Calculated properties

[r2SCAN+rVV10 with HSE06 band edges] hexagonal MoTe2, Co substitutional on Mo, in the growth that favours it most, with chemical potentials relative to the elements of 0 eV for Co and -0.3 eV for Mo (remark: not checked against measurements): formation energy in the +1 charge state with the Fermi level at the valence band maximum = 1.49 eV, formation energy in the 0 charge state with the Fermi level at the valence band maximum = 1.85 eV, formation energy in the -1 charge state with the Fermi level at the valence band maximum = 2.66 eV, formation energy in the -2 charge state with the Fermi level at the valence band maximum = 3.81 eV, defect formation energy E^f for a mid-gap Fermi level = 1.85 eV
[r2SCAN with HSE06 band edges] CN4Si2 (space group Aea2), Co substitutional on C, with chemical potentials relative to the elements of 0 eV for Co and 0 eV for C (remark: the host itself is unstable; the chemical potentials are unsure; not converged with the cell's size; an unsure finite-size correction; not checked against measurements): formation energy in the -3 charge state with the Fermi level at the valence band maximum = 16.36 eV, formation energy in the -4 charge state with the Fermi level at the valence band maximum = 22.84 eV
[r2SCAN with HSE06 band edges] AlGa3P4 (space group P-43m), Pd substitutional on Al, an ordered alloy, in the growth that favours it most, with chemical potentials relative to the elements of -0.74 eV for Pd and -1.12 eV for Al (remark: not checked against measurements): formation energy in the +2 charge state with the Fermi level at the valence band maximum = 1.73 eV, formation energy in the +1 charge state with the Fermi level at the valence band maximum = 1.75 eV, formation energy in the 0 charge state with the Fermi level at the valence band maximum = 2.28 eV, formation energy in the -1 charge state with the Fermi level at the valence band maximum = 3.23 eV, formation energy in the -2 charge state with the Fermi level at the valence band maximum = 4.90 eV, formation energy in the -3 charge state with the Fermi level at the valence band maximum = 7.01 eV
[r2SCAN with HSE06 band edges + a polaron self-interaction correction] AlAs8Ga7 (space group F-43m), Ba substitutional on Al, an ordered alloy, in the growth that favours it most, with chemical potentials relative to the elements of -2.64 eV for Ba and -1.1 eV for Al (remark: not converged with the cell's size; not checked against measurements): formation energy in the 0 charge state with the Fermi level at the valence band maximum = 3.59 eV, defect formation energy E^f for a mid-gap Fermi level = 3.59 eV